First-principles data

Formula & Space group & Method & Absorption of a small sphere in water (400 to 700 nm) [μm²/μm³] & Absorption of a small sphere in water (700 to 1350 nm) [μm²/μm³] \\
\hline
AcRh$_2$Si & Cmcm & r2SCAN meta-GGA & 15 & 4.8 \\
Cu$_2$Ga$_3$Zr$_2$ & Cmcm & r2SCAN meta-GGA & 16 & 5.1 \\
Sc2Pd2Zn3 & C2/m & r2SCAN meta-GGA & 23 & 5.0 \\
LaV2Ge2 & I4/mmm & r2SCAN meta-GGA & 14 & 4.8 \\
B$_2$GeLa$_3$Rh$_9$ & P-3m1 & r2SCAN meta-GGA & 13 & 2.8 \\
SmPd2Ga & Pnma & r2SCAN meta-GGA & 17 & 5.6 \\
NiPY & P-6m2 & r2SCAN meta-GGA & 21 & 7.7 \\
ZrNi4Rh & F-43m & r2SCAN meta-GGA & 13 & 3.7 \\
Ca$_2$IrZn$_3$ & R-3m & r2SCAN meta-GGA & 22 & 6.0 \\
Au$_2$RhZn$_6$ & C2/m & r2SCAN meta-GGA & 14 & 4.5 \\
Ti4TaB6 & Cmmm & r2SCAN meta-GGA & 13 & 5.3 \\
GdIn$_3$ & Pm-3m & r2SCAN meta-GGA & 14 & 3.5 \\
CuSi$_3$Y & P2/m & r2SCAN meta-GGA & 12 & 4.5 \\
Ge$_4$La$_2$Ni$_3$Sn & P-4m2 & r2SCAN meta-GGA & 15 & 5.6 \\
AgCu$_3$ & Cmcm & r2SCAN meta-GGA & 31 & 0.79 \\
Ba2AgAu4Sn3 & P-4m2 & r2SCAN meta-GGA & 22 & 6.9 \\
Nd$_3$Pt$_2$ & R-3 & r2SCAN meta-GGA & 22 & 5.2 \\
Ac$_3$Bi$_2$Te & Immm & r2SCAN+rVV10 & 9.1 & 7.9 \\
Ba$_2$GeIn$_3$ & Cm & r2SCAN meta-GGA & 12 & 5.0 \\
NbAuZn2 & P4/mmm & r2SCAN meta-GGA & 16 & 5.3 \\
La$_3$Pd$_{12}$Zr & P4/mmm & r2SCAN meta-GGA & 8.9 & 4.0 \\
Al$_4$IrLaPd$_2$ & R-3m & r2SCAN meta-GGA & 22 & 6.3 \\
CuGa & Pnma & r2SCAN meta-GGA & 7.8 & 3.7 \\
Mg3Si2 & P4/mbm & r2SCAN meta-GGA & 13 & 4.3 \\